DFT results

At the r²SCAN level, monoclinic calcium uranium hafnium nitride (Ca2UHfN4) (P2/m) shows a Bader partial charge averaged over Ca sites of 1.41 e, a Bader partial charge averaged over U sites of 2.15 e, a Bader partial charge averaged over Hf sites of 2.31 e and a Bader partial charge averaged over N sites of -1.82 e.